DFT results

Task: estimate the ωB97M-V//ωB97X-D3(BJ) result for the gas-phase formation of Sn(NH₂NH)(CH₃)₃ and CH₄ from Sn(CH₃)₄ and N₂H₄ by protonolysis.
Answer: Eckart tunneling coefficient of the highest-lying transition state at 100 °C 2.1, Eckart tunneling coefficient of the highest-lying transition state at 200 °C 1.5, Eckart tunneling coefficient of the highest-lying transition state at 300 °C 1.3 and Eckart tunneling coefficient of the highest-lying transition state at 400 °C 1.2

Q: What does ωB97M-V//ωB97X-D3(BJ) give for the gas-phase silylation Pt(CH3)2(CO)2 + Si2H6 → Pt(SiH3)(CH3)(CO)2 + SiH3CH3?
A: The Eckart tunneling coefficient of the highest-lying transition state at 100 °C is 1, the Eckart tunneling coefficient of the highest-lying transition state at 200 °C is 1, the Eckart tunneling coefficient of the highest-lying transition state at 300 °C is 1 and the Eckart tunneling coefficient of the highest-lying transition state at 400 °C is 1.